Simulation summary

When the point defect Pt_{Zn} in gahnite (ZnAl2O4) (1 in 4) is calculated with DFT (PBEsol), the net spin moment of the cell is 2 μB. When the (1 0 0) surface plane of K2CaBr4 in No. 12 (18.3 Å film) is calculated with GAM, the theoretical band gap is 3.9 eV. We ran LDA+SOC on Ta5AlSi2 in No. 140 and found that its density of states within about 0.4 eV of the Fermi level is 0.274 states/eV per atom. When the (0 1 0) surface plane of Fe2C in No. 57 (4.9 Å film) is calculated with PBEsol+DMFT, the largest lasting moment of a d shell in the paramagnet is 2.474 μB and the largest instantaneous moment of a d shell is 2.738 μB.